Calculated properties

Zr4Al3 (No. 191), hop of a host Zr atom into an adjacent Zr vacancy, 2.58 Å jump with fractional vector 0, 0, 0.48, from the 2e Zr site to an equivalent one
functional: RPBE
remark: not checked against measurements; not relaxed in its magnetic state
energy barrier E_b: 0.14 eV

Au (Fm-3m), jump of one solute Hf atom into a neighboring Au vacancy, 2.92 Å jump with fractional vector 0, 0.5, 0.5
functional: DFT-PBEsol
remark: not checked against measurements; may depend on the cell's size
energy barrier E_b: 1.25 eV